Task: estimate the r2SCAN+rVV10 result for MoF6 adsorbed on hexagonal La$_{2}$O$_{3}$(0001) surface with a hydroxyl density of 10.0 OH/nm² (1.20 nm² of surface per supercell) (remark: includes a surface proton's move; the slab has a lower form; the surface has many forms, and lower ones may exist).
Answer: closest approach of the molecule's Mo to any surface O atom 1.76 Å, closest approach of the molecule's F to any surface La atom 2.55 Å, closest approach of the molecule's F to any surface H atom 1.76 Å, maximum Mo-F bond elongation upon adsorption 12 % and Bader charge of the adsorbate -0.82 e

Task: estimate the r2SCAN+rVV10 result for MoCl5 adsorbed on GaN(0001) with θ(OH) = 0.75 and θ(H$_{2}$O) = 0.25 per top-layer Ga atom (1.05 nm² of surface per supercell) (remark: a lower, reacted state exists; includes a surface proton's move; the polar slab has an unscreened field; the slab has a lower form).
Answer: closest approach of the molecule's Mo to any surface O atom 1.83 Å, closest approach of the molecule's Cl to any surface H atom 1.94 Å, maximum Mo-Cl bond elongation upon adsorption 10 % and Bader charge of the adsorbate -0.41 e